DFT results

Q: What does PBEsol+SOC give for Ga_C (site 1 of 2) in K3ReC4N4O2 in P-1 (1 in 8)?
A: The total spin magnetic moment of the cell is 0.997 μB, the highest spin moment of any atom is 0.550 μB and the maximum absolute local orbital moment is 0.007 μB.

Task: estimate the DFT-HSE06 result for neutral V_Pt in TiPtPd in Pnma (24-atom cell, from the pure elements) (remark: doubtful: it includes the strain energy of another functional's geometry).
Answer: formation energy 3.0 eV

Q: What does DFT-PBEsol give for the (0001) surface of hexagonal TbH3O3 (7.0 Å film)?
A: The total magnetic moment per atom is 0.9 μB per atom.

Task: estimate the DFT-r2SCAN result for Ca4Al2N in I41/amd.
Answer: lattice constant a 4.829 Å, c-axis length 28.69 Å, theoretical density 2.266 g cm⁻³, ⟨dNN⟩ 2.546 Å and separation of the closest pair of atoms 2.349 Å

Task: estimate the rev-vdW-DF2 result for neutral V_Se (site 2 of 2) in a sheet of Zr3S2Se4 (27-atom cell).
Answer: electron work function 5.2 eV

Q: What does PET-OMat-S (machine-learned potential) give for Pt3Au2Cu4 in C2/m?
A: The B0 is 172 GPa.

Task: estimate the DFT-r2SCAN result for neutral O_i in BaPtSnGe2 in I4mm (25-atom cell, from the pure elements).
Answer: formation energy -2.4 eV

Q: What does DFT-HSE06 give for the (110) surface of ScZrRuGa in P4mm (11.5 Å film)?
A: The electron work function is 4.3 eV.